DFT results

With r2SCAN meta-GGA, we obtain for HfOs₂ Laves phase an average Bader volume of Hf of 13.0 Å3 and an average Bader volume of Os of 18.3 Å3.